Computed values

## NaLaSn2O6 (space group P4/mmm), at 9 GPa
PET-OMAD-S+D3(BJ) (machine-learned potential) results
volume: 12 Å³/atom

## tantalum heminitride (space group #141)
GGA-PBE results
density of states within about 0.2 eV of the Fermi level: 0.387 states/eV per atom

## tantalum tungsten carbide (TaWC2) (space group #123)
rev-vdW-DF2 results
calculated band gap: 0.0 eV

## scandium copper gallium oxide (ScCu2GaO4) (space group #164), (0001) plane strained biaxially by -3%
MACE-MPA-0 (machine-learned potential) results
remark: without LO-TO splitting
top optical phonon: 688 cm-1

## ordered PbS0.375Se0.625 (space group #10)
MACE-MPA-0 (machine-learned potential) results
volume: 29 Å³/atom

## cubic perovskite BaMoO3 (space group #221)
GGA-PBEsol results
density: 7.216 g/cm³
mean distance to the nearest neighbour: 2.174 Å
lattice constant a: 4.015 Å
mean distance from the Mo site to its 6 nearest neighbours: 2.008 Å
experiment: density 7.08 g/cm³ (cubic perovskite, theoretical density), a = 4.04 Å (perovskite type)

## As1 B4 P2 Sb1 (space group #25)
GFN1-xTB (tight binding) results
volume: 13 Å³/atom

## ordered Sn0.25Ge0.5Si0.25O2 (space group #44), at 12 GPa
HSE06@PBE results
calculated smallest direct gap: 4.309 eV

## Ag1 H8 Li3 N4 (space group #82), (001) plane strained biaxially by -3%
AM05 results
volume: 8 Å³/atom

## As1 B1 Ga2 Sb2 (space group #44)
r²SCAN results
volume: 23 Å³/atom

## C1 P2 Ta3 (space group #155)
GGA-PBEsol results
elastic constant C33: 444.7 GPa
elastic constant C44: 151.5 GPa

## IrRhNiAl3 (space group P3m1)
GGA-PBE results
density of states within about 0.2 eV of the Fermi level: 0.535 states/eV per atom

## titanium molybdenum nitride (TiMoN2) (space group #187), (0001) plane strained biaxially by -1.5%
PET-MAD-S 1.6 (machine-learned potential) results
volume: 10 Å³/atom

## GdPd (space group Cmcm), -1.5% uniaxial strain along [010]
GGA-PBEsol results
calculated band gap: 0.0 eV

## barium aluminum tantalate (space group #123)
GGA-PBEsol results
remark: doubtful
mean electron mass: 0.41 m_e

## Ru1 S2 Se1 Ti2 (space group #5)
GGA-PBEsol results
volume: 15 Å³/atom

## tin silicide (SnSi5) (space group #156), +1% biaxial strain in (0001), no Poisson relaxation
PET-MAD-S 1.6 (machine-learned potential) results
energy relative to the unstrained cell: 2.512 meV/atom
mean in-plane stress, positive in tension: 1.765 GPa

## cubic cesium lead trichloride
PBE+D3 results
hole mass (harmonic mean over directions): 0.178 m_e

## Ruddlesden-Popper Sr3Fe2O6, (110) plane strained biaxially by -1.2%
rigid-ion Morse (force field) results
volume: 14 Å³/atom

## yttrium scandium gallium nitride (YScGaN3) (space group #156)
PET-MAD-S 1.6 (machine-learned potential) results
energy of formation: -1.4 eV/atom

## strontium scandium zirconium oxide (SrSc2ZrO6) (space group #155)
GGA-PBE results
energy of formation: -3.2 eV/atom

## ordered Ge0.5Si0.5O2 (space group #173), P3 ordering, 100% unlike pairs
GGA-PBEsol results
remark: doubtful: it includes the strain energy of another functional's geometry
energy relative to the P321 order: 8.156 meV/atom

## Ge1 O8 Ti3 (space group #156), (11-20) plane strained biaxially by -1%
revTPSS results
calculated smallest direct gap: 3.699 eV

## scandium yttrium aluminum nitride (Sc2YAlN4) (space group #8)
GGA-PBEsol results
bulk modulus: 184 GPa

## intermetallic VFe (space group #221), -1.5% biaxial strain in (001), no Poisson relaxation
LDA results
net moment: 0.3 μB/atom
experiment: unstrained VFe (CuZn type, Pm-3m): saturation moment per atom 0.49 μB (0 K, ordered state)

## tungsten molybdenum nitride (WMo2N3) (space group #194)
PET-MAD-S 1.6 (machine-learned potential) results
bulk modulus: 309 GPa

## Ca1 O6 Pb1 Ti1 Zr1 (space group #6), (010) plane strained biaxially by +3%
GGA-PBE results
remark: doubtful
mean electron mass: 1.12 m_e

## ordered W0.5Mo0.5O3 (space group #25), uniaxial strain ∥ [001]: +1.5%, transverse dimensions constant
HSE06@PBE results
calculated smallest direct gap: 2.303 eV

## S4 Se2 Zr3, free-standing 2D crystal
GGA-PBEsol results
ionization energy: 5.9 eV

## ordered Sn0.75Ge0.25O2 (space group #3), uniaxial strain ∥ [010]: +2%, transverse dimensions constant
GGA-PBEsol results
energy relative to the unstrained cell: 3.522 meV/atom
uniaxial stress, positive in tension: 5.454 GPa

## ordered K0.5Na0.5I (space group #166), (0001) plane strained biaxially by -3%
PET-MAD-S 1.6 (machine-learned potential) results
remark: without LO-TO splitting
top optical phonon: 161 cm-1

## As1 Br1 Zn2 (space group #160)
LDA results
energy of formation: -0.3 eV/atom